First-principles data

TiPtZn2 (F-43m) was studied in r2SCAN+rVV10, where its atomic volume equals 14.4 Å³/atom.

Within r2SCAN, Ti2Ga (P63/mmc) is found to have a density of 5.68 g/cm³, an E_hull (compound itself excluded from the hull) of -6 meV per atom, a cohesive energy of 4.53 eV atom⁻¹ and a N(EF) of 0.70 per eV per atom.

K2Si4O9 (potassium tetrasilicate) (C2) was studied in r2SCAN, where its low-frequency dielectric constant equals 4.7.

Within r2SCAN, GeF3 (R-3) is found to have an atomic volume of 13.6 Å³/atom.